HSE06 gives a complex of substitutional Sc on the Mg site and substitutional B on the Mg site in cubic MgO in No. 225 (charge +1, spin 1/2, about Cs symmetry, nucleus: Mg with 6 O at 2.04 to 2.12 Å and 1 B at 2.53 Å, 2.53 Å from the atom with the most spin) (remark: the isotropic part lacks core polarization) a principal value of A(²⁵Mg) with the lowest magnitude of -3.46 MHz, an intermediate-magnitude principal value of the ²⁵Mg hyperfine tensor of -3.52 MHz and a ²⁵Mg principal hyperfine coupling constant of largest magnitude of -3.94 MHz.
HSE06 gives Mg on C's site next to S on C's site in C in Fd-3m (charge +1, spin 1/2, about C3v symmetry, nucleus: Mg with 9 C at 1.82 to 2.24 Å and 1 S at 2.16 Å, part of the defect, 1.82 Å from the atom with the most spin) (remark: the isotropic part lacks core polarization) a principal value of A(²⁵Mg) with the lowest magnitude of -77.2 MHz, an intermediate-magnitude principal value of the ²⁵Mg hyperfine tensor of -77.2 MHz and a ²⁵Mg principal hyperfine coupling constant of largest magnitude of -77.8 MHz.
HSE06 gives a complex of substitutional N on the C site and substitutional Mg on the Si site in 4H-SiC in No. 186 (4H polytype, charge +1, spin 1, on the hexagonal site of C and the quasi-cubic site of Si, about Cs symmetry, nucleus: Mg with 1 N at 2.04 Å and 3 C at 2.13 to 2.14 Å, part of the defect, 2.13 Å from the atom with the most spin) (remark: the isotropic part lacks core polarization) a principal value of A(²⁵Mg) with the lowest magnitude of 9.42 MHz, an intermediate-magnitude principal value of the ²⁵Mg hyperfine tensor of 9.93 MHz and a ²⁵Mg principal hyperfine coupling constant of largest magnitude of 15.1 MHz.
HSE06 predicts that a complex of substitutional Mg on the Al site and substitutional Mg on the Al site in θ-Al₂O₃ (charge 0, spin 1, on the Al site with 6 O at a mean 1.93 Å and the Al site with 6 O at a mean 1.93 Å, about Ci symmetry, nucleus: Mg with 6 O at 1.96 to 2.13 Å, part of the defect, 2.13 Å from the atom with the most spin, mean of 2 alike) (remark: the isotropic part lacks core polarization) has a principal value of A(²⁵Mg) with the lowest magnitude of 0.65 MHz, an intermediate-magnitude principal value of the ²⁵Mg hyperfine tensor of 1.11 MHz and a ²⁵Mg principal hyperfine coupling constant of largest magnitude of 1.14 MHz.